At the HSE level, tetragonal ordered Mg$_{0.25}$Hg$_{0.5}$Zn$_{0.25}$Te (P$\bar{4}$m2, tetragonal) shows a lowest optical phonon at the zone centre (negative if imaginary) of 25.44 cm⁻¹.

At the GGA-PBEsol level, orthorhombic Ni$_2$RhCo$_3$Al$_2$ (Fmmm, orthorhombic) shows a bulk modulus of 198 GPa.

At the r²SCAN+D3(BJ) level, LuAgO2 (P63/mmc) shows a volume of 15.4 Å³/atom.

At the PET-OMat-S (machine-learned potential) level, orthorhombic ordered Ga$_{0.25}$Sc$_{0.25}$In$_{0.5}$N (Cmmm, orthorhombic) shows an energy of formation of -0.29 eV/atom.

At the DFT-LDA level, rhombohedral ordered Mg$_{0.25}$Cd$_{0.25}$Zn$_{0.5}$Te (R3m, rhombohedral) (remark: doubtful: it includes the strain energy of another functional's geometry) shows an energy of formation of -0.45 eV/atom.

According to vdW-DF3-opt1, triclinic GaPSSe$_3$ (P1, triclinic) has an energy of formation of -0.31 eV/atom.

At the GGA-PBEsol level, tetragonal CuMgCa (I4mm, tetragonal) shows an energy of formation of -0.03 eV/atom.

At the HISS level, cubic ordered Mo$_{0.25}$W$_{0.75}$O$_2$ (Pm$\bar{3}$m, cubic) shows a mean electron mass of 0.89 m_e.

According to r²SCAN, cubic AuScSr$_2$O$_6$ (Fm$\bar{3}$m, cubic) has a static permittivity of 27.9.

At the rSCAN level, tetragonal RuVHf$_2$ (P4/mmm, tetragonal) (remark: not the ground state) shows a net moment of 0.70 μB/atom.

At the r²SCAN level, BeCd4S2Se3 (Imm2) shows a calculated smallest direct gap of 1.384 eV.

At the r²SCAN level, tetragonal TaTlK$_2$Se$_4$ (I$\bar{4}$2m, tetragonal) shows a volume of 32.2 Å³/atom.

According to HSE, orthorhombic ordered HfSi$_{0.5}$Ge$_{0.5}$ (Pmn2$_1$, orthorhombic) has a density of states within about 0.4 eV of the Fermi level of 0.194 states/eV per atom, a shear modulus (Hill average) of 88.12 GPa, a Young's modulus (Hill average) of 220.9 GPa, a highest zone-centre vibration of the computed cell of 357.2 cm⁻¹, an energy of mixing from HfSi and HfGe in the Pnma structure of 10.08 meV/atom and a Poisson's ratio (Hill average) of 0.254.

According to HSE12, hexagonal Sc$_2$N (P6$_3$mc, hexagonal) has a calculated band gap of 0.00 eV.

At the MVS level, monoclinic HfSi$_2$O$_6$ (Cm, monoclinic) shows a calculated band gap of 3.62 eV.

According to GGA-PBEsol, Sr2Ni2Ru2Si3Ge (C2) (-1.5% biaxial strain in the (001) plane) has a density of states within about 0.2 eV of the Fermi level of 0.401 states/eV per atom, an energy relative to the unstrained cell of 5.270 meV/atom and a mean in-plane stress, positive in tension of -3.384 GPa.